Simulation summary

According to r2SCAN+rVV10, the etch step SF6(g) → F (on 1 Zr) + F (on 2 Zr) + SF4 (on 1 Zr), where the SF4 is held only through its F, with no bond from its S to the surface (SF6 breaking its S-F bond) on unmodified (-111) face of monoclinic-phase ZrO2 (surface area of 1.33 nm² per cell) has a ZPE contribution to the adsorption energy of the unreacted adsorbed state of 0.01 eV. At the transition-state theory on optB88-vdW//r2SCAN+rVV10 level, the reaction O-H* + Ru(cymene)(chd) → O-Ru(cymene)(chd·H)* (Ru(cymene)(chd) = (1,3-cyclohexadiene)(p-cymene)ruthenium) at a full inhibitor layer of (dimethylamino)trimethylsilane (bound by SiMe3(NMe2) + H* → SiC3H9* + C2H7N; 0.7 per nm²) on methylated a-SiO2 representing SiOCH, with surface densities of 2.8 nm⁻² for Si-CH3 and 1.4 nm⁻² for OH (A = 1.45 nm², P = 10 Pa) (remark: not checked against measurements; from a constrained structure, not a true saddle; one patch of a glass that a learned potential made; the slab may have a lower form; with estimated vibrations) shows an Arrhenius Ea of the reaction from the adsorbed state at 250 °C of 1.57 eV, a log10[k(250 °C)/s⁻¹] for the adsorbed precursor state reacting of -3.3, a log10 kr (reverse reaction, kr in s⁻¹) at 250 °C of 1.0 and a log10 of the site-normalized forward reaction rate in s⁻¹ at 250 °C, treating the reaction as irreversible of -8.4. At the DD-r2SCAN level, a pair made of an O-for-N substitution and a C-for-Si substitution (ON–CSi) in β-Si3N4 (lowest-energy structure taken separately for each charge) (remark: not checked against measurements) shows an E(+1/0) - E_VBM of 3.70 eV, a ∂(ε(+1/0) − E_VBM)/∂P of 4 meV/GPa and a pressure coefficient of the (+1/0) transition level relative to the conduction band, as depth below the CBM of 10 meV/GPa. At the optB88-vdW//rev-vdW-DF2 level, CHNH2* dissociation to CHNH* + H* on Si-terminated PtSi(011) (cell axes ordered b < a < c) (remark: not checked against measurements) shows a reaction energy with each species adsorbed separately of -0.16 eV. At the HSE06 level, Co on Ga's site in InGaZnO4 (space group P2/m) (Ga and Zn ordered in rows, charge +1, spin 3/2, about Cs symmetry, nucleus: Zn with 4 O at 1.97 to 2.01 Å, 3.36 Å from the atom with the most spin, mean of 2 alike) (remark: the ground state is unsure; the sign means little, as η is near 1) shows a CQ(⁶⁷Zn) of 8.74 MHz and a nuclear quadrupole coupling asymmetry η of 0.94. At the r2SCAN+rVV10 level, SF4 adsorbed on bare anatase TiO2(101) (coverage 0.86 per nm², reacted: split into SF3 (on O) and F (on Ti), 1 S-F bond opened) shows a total Bader charge on the initial adsorbate atoms of -0.09 e and a change in vacuum level on adsorption of 0.47 eV. According to ωB97X-D3(BJ), the reactant complex of the gas-phase reaction Al(CH3CH(CH3)O)(CH3)2 + SiH(NH2)3 → AlH(CH3)2 + Si(NH2)3(OCH(CH3)2) (singlet; second reactant: a molecular model of a hydride on nitride; surface modeled: silicon nitride) has an entropy with respect to the infinitely separated reactants (298 K, 1 bar) of -201.4 J/(mol K), an aluminum–nitrogen interatomic distance for the additional bond joining the reactants of 2.03 Å, a MBO(Al–N) for the additional bond between reactants 1 and 2 of 0.55 and a Hirshfeld partial charge summed over the first reactant's atoms of -0.26 e. According to r2SCAN+rVV10, the 180° domain wall on (21-30) in wurtzite MgS (an IDB* with a kink every 2½ cells, whose step moves those kinks) (remark: not checked against measurements) has a domain wall formation energy per unit area of 103.9 mJ/m², a domain-wall migration barrier per unit area of 68.4 mJ/m², a critical field for barrierless motion of the entire domain wall at 0 K of 19 MV/cm and a difference in polarization between the domains on either side of the wall of 109.3 μC/cm2.